DFT results

The (11-20) surface plane of PtNiAgAl3 (space group P3m1, no. 156) (8.6 Å thick) was studied in PET-OMat-S (machine-learned potential), where its surface energy γ equals 1.21 J/m2.
Within PBEsol, the (010) surface plane of LiAuP2 (space group C2/m, no. 12) (8.0 Å thick) is found to have a surface energy γ of 0.84 J/m2.
The (110) surface plane of MgWRh2 (space group P4/mmm, no. 123) (4.0 Å thick) was studied in LDA, where its surface energy γ equals 2.59 J/m2.
Within r2SCAN, the (100) surface plane of Ta8Nb5 (space group P-1, no. 2) (5.2 Å thick) is found to have a surface energy γ of 2.66 J/m2.